A15 Ti3Hg [Pm-3n], (321) surface by DFT (r2SCAN) -> surface energy σ 2.00 J/m^2
Al₂GaTi [P4/mmm], spin-orbit: if heavy by DFT (r2SCAN) -> r2SCAN electron-phonon resistivity at room temperature in the lowest-resistivity direction, including any SOC correction 13.49 micro-ohm cm, resistivity along the most resistive direction divided by that along the least resistive (r²SCAN, any spin-orbit correction included) 1.06, ρph(77 K) from Ziman's formula (r2SCAN, with any SOC correction) 1.46 micro-ohm cm, (1/ρ)(dρ/dT) of the phonon-limited resistivity at room temperature in r2SCAN with any SOC correction 0.390 % per K, τ_Drude (300 K, r2SCAN, SOC-corrected where applicable) 9.5 fs, bare plasma frequency from the r2SCAN functional, after any correction for spin-orbit effects 6.05 eV
NaZnGe [Imm2] by DFT (r2SCAN) -> E_form -0.15 eV atom⁻¹
Zn₂Si₂AsP₃ [C2] by r2SCAN+rVV10 -> magnetic moment per atom 0.00 Bohr magnetons per atom
Al₂Cu₂TeSe₃ [C2] by DFT (r2SCAN) -> crystal density 4.93 g/cm^3, decomposition energy (negative if stable) 16 meV atom⁻¹, cohesive energy 3.76 eV atom⁻¹
B2 ScAg [Pm-3m], (211) surface by DFT (r2SCAN) -> surface energy σ 1.36 J/m^2
CeBa₃Se₇ [Imm2] by strained cells' stresses (r2SCAN+rVV10) -> longitudinal modulus CL as entered in AMSET 69 GPa
GeSeS [I212121] by DFT (r2SCAN) -> E_form -0.35 eV atom⁻¹
ZrIrSi [Pnma] by Ziman's formula (on r2SCAN's electron-phonon coupling, with PBEsol's spin-orbit correction) -> (1/ρ)(dρ/dT) of the phonon-limited resistivity at room temperature in r2SCAN with any SOC correction 0.368 % per K
CsSb₂F₇ [C2/c] by TASK -> calculated VBM–CBM gap 6.03 eV
InCd₂CuS₄ [I-42m] by DFT (r2SCAN) -> e-ph coupling parameter for 0.05 doped holes per atom using the r²SCAN functional 0.121, Allen–Dynes log-average phonon frequency (0.05 holes/atom, r2SCAN) 10.3 meV, anisotropic Tc at a doping of 0.05 holes per atom (r2SCAN) 0.0 K, superconducting Tc at 0.05 holes/atom (r2SCAN) 0.0 K
RuAsTe [P2₁/c] by ensemble Monte Carlo (on r2SCAN's valleys corrected by HSE06) -> percentage fall in electron velocity from its maximum on doubling the field 13 %, electron peak velocity v_peak 0.62 10⁷ cm/s, applied field needed to bring electrons to 90% of their highest drift velocity 46 kV/cm, Monte Carlo electron mobility along the field 190 cm²/Vs, ensemble-averaged electron energy at a field strength of 100 kV/cm 0.136 eV, average electron transit velocity for the first 50 nm traveled in a 100 kV/cm field 0.67 10⁷ cm/s
anti-CdI2-type Ta₂C by DFT (r2SCAN) -> r2SCAN resistivity of a square wire of width 8 nm at room temperature 38.4 micro-ohm cm
half-Heusler VRuSb [F-43m] by r2SCAN+rVV10 -> shear modulus μ 55 GPa, Young's modulus E 149 GPa
TlBSe3 [Cc] by AMSET without the carriers' screening of phonons (r2SCAN's bands fitted to HSE06's, with spin-orbit coupling) -> AMSET hole drift mobility at T = 900 K 2 cm²/Vs, peak thermoelectric power factor (PF) for holes calculated with AMSET at 900 K 2.7 μW/(cm K²), p-type Seebeck coefficient S (10¹⁹ cm⁻³, 900 K, AMSET) 466 μV/K, peak p-type ZT at 900 K with an assumed lattice thermal conductivity 0.22, AMSET-calculated p-type mobility at 900 K along the axis with the second-highest mobility 2 cm²/Vs, polar optical phonon scattering rate of holes in the pure crystal at 900 K 747.4 per ps
TaTe₅ [Cmcm], (010) facet by r2SCAN+rVV10 -> electron work function 4.19 eV